Simulation summary

Formula, System, Theory, Remark, Result
a-HfO₂ (6.7 OH/nm²), "reaction [C3H4F3S]* + HfCl4 → Cl* + [C3H4F3S]HfCl3 at a full inhibitor layer of CF3C2H4SH (bound by CF3C2H4SH + OH* → C3H4SF3* + H2O; 3.3 per nm²), less one molecule per cell,, slab cell with a surface area of 1.19 nm²", optB88-vdW//r2SCAN+rVV10, "not checked against measurements; from a constrained structure, not a true saddle; one patch of a glass that a learned potential made; the constraint may raise the top; the products lie above the transition state", transition-state energy (relative to the separated reactants) 0.04 eV
"amorphous Ta₂O₅ with 4.7 OH/nm², functionalized by O-H* + MoO₂Br₂ → O-MoO₂Br* + HBr", "H2 adsorbed, slab cell with a surface area of 1.27 nm²", transition-state theory on optB88-vdW//r2SCAN+rVV10, not checked against measurements; one patch of a glass that a learned potential made; the precursor's own reaction is doubtful; the reference surface relaxed to a lower form; the slab has a lower form, Arrhenius activation energy of molecular desorption (250 °C) 0.05 eV; log10 of the rate constant of molecular desorption in s⁻¹ (150 °C) 11.9; log10 of the rate constant of molecular desorption in s⁻¹ (250 °C) 12.0; log10 of the rate constant of molecular desorption in s⁻¹ (350 °C) 12.0; log10 of the rate constant of molecular desorption in s⁻¹ (450 °C) 12.1
amorphous SiO₂ bearing 4.1 fluorine atoms per square nanometer, "reaction F* + MoOCl4 → MoOFCl4* (bound by one of its O in the place of that F), slab cell with a surface area of 1.45 nm²", optB88-vdW//r2SCAN+rVV10, not checked against measurements; one patch of a glass that a learned potential made; the slab has a lower form, reaction energy (from the separated reactants to the adsorbed products) -0.12 eV
W(110) (clean surface), "H2 adsorbed on a full inhibitor layer of (dimethylamino)trimethylsilane (bound by SiMe3(NMe2) → SiC5H14N* + ½ H2; 2.0 per nm²), slab cell with a surface area of 1.48 nm²", transition-state theory on rev-vdW-DF2//r2SCAN+rVV10, r2SCAN+rVV10 missed its lab check on layers' densities and losses, log10 of the rate constant of molecular desorption in s⁻¹ (150 °C) 12.1; log10 of the rate constant of molecular desorption in s⁻¹ (250 °C) 12.0; log10 of the rate constant of molecular desorption in s⁻¹ (350 °C) 12.0; log10 of the rate constant of molecular desorption in s⁻¹ (450 °C) 11.9
bare TiN(100), "reaction [C6H6N]* + TiI4 → I* + [C6H6N]TiI3* at a full inhibitor layer of aniline (bound by aniline → C6H6N* + ½ H2; 4.5 per nm²), less one molecule per cell,, 1.78 nm² cell", rev-vdW-DF2//r2SCAN+rVV10, not checked against measurements, transition-state energy (relative to the separated reactants) 0.36 eV
amorphous MoO3 with 4.1 OH per nm² (a model of molybdenum's native oxide), "reaction O-H* + RuCp2 → O-Ru(C5H5)* + CpH (RuCp2 = bis(cyclopentadienyl)ruthenium), 1.46 nm² cell, gas at 10 Pa", transition-state theory on HSE06-D3(BJ)//r2SCAN+rVV10, "r2SCAN+rVV10 missed its lab check on sticking probabilities; a structure isn't fully relaxed; an electron probably moves on adsorption; an upper limit; from a constrained structure, not a true saddle; its electronic state is in doubt; one patch of a glass that a learned potential made; the adsorbed molecule is an ion; with estimated vibrations", "log10 of the net rate per site in s⁻¹, ignoring competing reactions (150 °C) -24.8; log10 of the net rate per site in s⁻¹, ignoring competing reactions (250 °C) -18.0; log10 of the net rate per site in s⁻¹, ignoring competing reactions (350 °C) -14.7; log10 of the net rate per site in s⁻¹, ignoring competing reactions (450 °C) -12.7"
Ru(0001) (clean surface), "reaction C7H15F3NSi* → CH2* + C6H13F3NSi* at a full inhibitor layer of (dimethylamino)dimethyl(3,3,3-trifluoropropyl)silane (bound by SiMe2(C2H4CF3)(NMe2) → SiC7H15NF3* + ½ H2; 1.9 per nm²), slab cell with a surface area of 1.57 nm²", optB88-vdW//r2SCAN+rVV10, r2SCAN+rVV10 missed its lab check on layers' densities and losses; the products may lie far above their lowest places, reaction energy (to the adsorbed products) -0.14 eV
Cu(111) (clean surface), "trihydrido(trimethylamine)aluminium adsorbed on a full inhibitor layer of butanethiol (bound by BuSH → C4H9S* + ½ H2; 6.1 per nm²), 1.48 nm² supercell, gas pressure 10 Pa", transition-state theory on r2SCAN+rVV10, not checked against measurements; with estimated vibrations, "log10 of the equilibrium fractional coverage by the intact molecule, ignoring reactions (250 °C) -10.7"